DFT results

At the r²SCAN ΔSCF level, a Ga atom (neighbours O at 1.88, 1.88 and 1.88 Å; H at 1.67 Å; nearest metal In at 3.07 Å; 1.67 Å from the defect) at an O vacancy holding one H (charge +1; as H on metal; the missing O was bonded to 1 In, 2 Ga and 1 Zn; nearest metals Ga at 2.0 Å, Ga at 2.0 Å, Zn at 2.1 Å, In at 2.4 Å and Zn at 3.7 Å) in InGaZnO4 in a low-density amorphous state at 5.24 g/cm³ (remark: not checked against measurements; a learned potential made the glass; the structure isn't a minimum in HSE06; without the cell's charged background, about 0.2 eV higher per unit of positive charge) shows a gallium 2p core-level binding energy minus its mean value in the film without defects of 0.21 eV.
According to LAK ΔSCF on r²SCAN geometries, a Ga atom (with a share of the trapped electrons; neighbours O at 1.83, 1.88 and 1.89 Å; nearest metal In at 2.57 Å; 2.67 Å from the defect) at an O vacancy holding one H (charge -1; as H on metal; the missing O was bonded to 2 Ga and 1 Zn; nearest metals Zn at 1.9 Å, Ga at 2.0 Å, Ga at 2.7 Å, Ga at 3.2 Å and In at 3.4 Å) in amorphous In-Ga-Zn oxide (In:Ga:Zn = 1:3:2) (remark: not checked against measurements; a learned potential made the glass; metals trap two of the electrons, and in HSE06 such forms are almost never as stable as charge +1; without the cell's charged background, about 0.2 eV higher per unit of positive charge) has a gallium 2p core-level binding energy minus its mean value in the film without defects of -0.80 eV.
According to HSE06 ΔSCF, a Ga atom (bonded to 3 N at 1.92 to 1.98 Å; 1.8 Å from the defect's centre; 0.8 Å into the GaN from the interface at the Ga face (0001) of GaN) at an N vacancy (charge 0; spin moment 1 μB; 1.4 Å into the GaN from the interface at the Ga face (0001) of GaN) in a stack of GaN capped with Si3N4 on its polar surfaces (remark: atoms' shifts narrowly missed their lab check; one small model of the interface; the mean of any spin-split line; includes a move of the unpaired electrons, which photoemission may not show) has a ΔEB(Ga 2p) relative to the same atom in the defect-free system of 0.01 eV.
At the HSE06 ΔSCF on r²SCAN geometries level, a Ga atom (neighbours O at 1.79, 1.93, 1.99, 2.00 and 2.02 Å; nearest metal Ga at 2.92 Å) in amorphous indium gallium zinc oxide with an atomic ratio of In:Ga:Zn = 4:2:3 (defect-free, quenched sample 4) (remark: not checked against measurements; a learned potential made the glass) shows a gallium 2p core-level binding energy minus its mean value in the film without defects of -0.40 eV.
According to HSE06 ΔSCF, a Ga atom (bonded to 1 O at 1.83 Å and 3 N at 1.99 to 2.01 Å; 0.5 Å into the Al0.25Ga0.75N from the interface at the metal face (0001) of Al0.25Ga0.75N) in a stack of Al0.25Ga0.75N capped with SiO2 on its polar surfaces (remark: atoms' shifts narrowly missed their lab check; one small model of the interface) has a Ga 2p BE shift (reference: mean peak position inside the Al0.25Ga0.75N) of 0.26 eV.
According to HSE06 ΔSCF on r²SCAN geometries, a Ga atom (neighbours O at 1.86, 1.87 and 1.92 Å; H at 1.53 Å; nearest metal Ga at 2.94 Å; 1.53 Å from the defect) at interstitial H (charge -1; as H on metal; nearest metals Ga at 1.5 Å, Ga at 2.5 Å, In at 2.5 Å, Ga at 3.0 Å and Ga at 3.2 Å) in amorphous In-Ga oxide (In:Ga = 1:5) (remark: not checked against measurements; a learned potential made the glass; usually not the lowest form at this charge; includes a lasting rearrangement of the glass; without the cell's charged background, about 0.2 eV higher per unit of positive charge) has a gallium 2p core-level binding energy minus its mean value in the film without defects of -0.53 eV.
At the LAK ΔSCF on r²SCAN geometries level, a Ga atom (with a share of the trapped electrons; neighbours O at 1.95, 1.97 and 1.98 Å; nearest metal Ga at 2.46 Å; 2.45 Å from the defect) at an O vacancy holding one H (charge -1; as H on metal; the missing O was bonded to 3 Ga; nearest metals Ga at 1.7 Å, Ga at 1.8 Å, Ga at 2.5 Å, Ga at 3.0 Å and Ga at 3.7 Å) in amorphous Ga2O3 (remark: not checked against measurements; a learned potential made the glass; metals trap two of the electrons, and in HSE06 such forms are almost never as stable as charge +1; without the cell's charged background, about 0.2 eV higher per unit of positive charge) shows a gallium 2p core-level binding energy minus its mean value in the film without defects of -0.08 eV.
At the r²SCAN ΔSCF on HSE06 geometries level, a Ga atom (bonded to 5 O at 1.82 to 2.17 Å; 5.7 Å into the amorphous InGaZnO4 from the interface) in a stack of a-SiO2 on a-InGaZnO4 (model 2) (remark: atoms' shifts narrowly missed their lab check; one small model of the interface) shows a Ga 2p binding energy shift relative to the average inside the amorphous InGaZnO4 of -0.18 eV.
At the LAK ΔSCF on r²SCAN geometries level, a Ga atom (with a share of the trapped electrons; neighbours O at 1.86, 1.90, 1.91 and 1.99 Å; nearest metal In at 2.65 Å; 2.7 Å from the defect) at interstitial H (charge -1; as a hydroxyl; nearest metals Zn at 2.3 Å, In at 2.5 Å, Zn at 2.5 Å, In at 2.6 Å and Ga at 2.7 Å) in amorphous In-Ga-Zn oxide (In:Ga:Zn = 2:1:2) (remark: not checked against measurements; a learned potential made the glass; it may ionize in a larger cell; metals trap two of the electrons, and in HSE06 such forms are almost never as stable as charge +1; includes a lasting rearrangement of the glass; without the cell's charged background, about 0.2 eV higher per unit of positive charge) shows a gallium 2p core-level binding energy minus its mean value in the film without defects of -0.80 eV.
According to HSE06 ΔSCF on r²SCAN geometries, an arsenic vacancy in ZB GaAs (charge -1, atom: Ga with 3 As at 2.49 to 2.70 Å and 1 Ga at 2.78 Å, 2.1 Å from the defect) (remark: such values missed their lab check, which had only other elements; one k-point can split like atoms by about 0.3 eV) has a change in gallium 2p binding energy from its perfect-crystal value of -0.43 eV.
According to r²SCAN ΔSCF, a Ga atom (with a share of the trapped electrons; neighbours O at 1.85, 1.87 and 1.97 Å; nearest metal Ga at 2.97 Å; 1.62 Å from the defect) at an O vacancy (charge 0; the missing O was bonded to 2 In and 1 Ga; nearest metals Ga at 1.6 Å, In at 2.0 Å, In at 2.2 Å, Ga at 3.0 Å and In at 3.5 Å) in amorphous In-Ga oxide (In:Ga = 3:1) (remark: not checked against measurements; a learned potential made the glass) has a gallium 2p core-level binding energy minus its mean value in the film without defects of -0.60 eV.
According to HSE06 ΔSCF on r²SCAN geometries, a Ga atom (neighbours O at 1.82, 1.85 and 1.86 Å; H at 1.60 Å; nearest metal Ga at 3.05 Å; 1.6 Å from the defect) at interstitial H (charge -1; as H on metal; nearest metals Ga at 1.6 Å, In at 1.9 Å, Ga at 2.7 Å, In at 2.9 Å and Ga at 3.0 Å) in non-crystalline In-Ga oxide of metal composition In:Ga = 1:1 (remark: not checked against measurements; a learned potential made the glass; usually not the lowest form at this charge; without the cell's charged background, about 0.2 eV higher per unit of positive charge) has a gallium 2p core-level binding energy minus its mean value in the film without defects of -0.15 eV.
At the LAK ΔSCF on r²SCAN geometries level, the metal atom (of those within 4 Å) whose 1s level changes most at interstitial H (charge +1) in non-crystalline In-Ga oxide of metal composition In:Ga = 1:2 (remark: not checked against measurements; a learned potential made the glass; without the cell's charged background, about 0.2 eV higher per unit of positive charge; some sites include a lasting rearrangement of the glass) shows a site-averaged Ga 2p CLS (7 Ga sites, site BE minus mean Ga BE in the defect-free film) of 0.19 eV, a Ga 2p BE shift vs. the defect-free film's Ga mean (lowest of 7 Ga sites) of -0.14 eV and a maximum ΔEB(Ga 2p) over 7 Ga-occupied sites, referenced to the mean for Ga in the defect-free film of 0.41 eV.
At the LAK ΔSCF on r²SCAN geometries level, a Ga atom (with a share of the trapped electrons; neighbours O at 1.88, 1.88 and 1.91 Å; nearest metal Ga at 2.53 Å; 1.62 Å from the defect) at an O vacancy (charge 0; the missing O was bonded to 1 In, 2 Ga and 1 Zn; nearest metals Ga at 1.6 Å, Ga at 1.7 Å, Zn at 1.8 Å, In at 2.8 Å and Ga at 3.2 Å) in amorphous indium gallium zinc oxide with an atomic ratio of In:Ga:Zn = 1:3:6 (remark: not checked against measurements; a learned potential made the glass) shows a gallium 2p core-level binding energy minus its mean value in the film without defects of 0.09 eV.
At the r²SCAN ΔSCF level, a Ga atom (with a share of the trapped electrons; neighbours O at 1.88, 1.94, 1.95 and 2.14 Å; nearest metal In at 2.80 Å; 1.66 Å from the defect) at an O vacancy (charge 0; the missing O was bonded to 1 In, 1 Ga and 2 Zn; nearest metals Ga at 1.7 Å, In at 1.9 Å, Zn at 2.0 Å, Zn at 2.6 Å and Ga at 2.8 Å) in amorphous indium gallium zinc oxide with an atomic ratio of In:Ga:Zn = 2:1:3 (remark: not checked against measurements; a learned potential made the glass; it may ionize in a larger cell) shows a gallium 2p core-level binding energy minus its mean value in the film without defects of -0.55 eV.
At the LAK ΔSCF on r²SCAN geometries level, a Ga atom (neighbours O at 1.83, 1.85, 1.86 and 1.97 Å; nearest metal Zn at 3.18 Å) in amorphous indium gallium zinc oxide with an atomic ratio of In:Ga:Zn = 1:1:2 (defect-free, quenched sample 5) (remark: not checked against measurements; a learned potential made the glass) shows a gallium 2p core-level binding energy minus its mean value in the film without defects of -0.07 eV.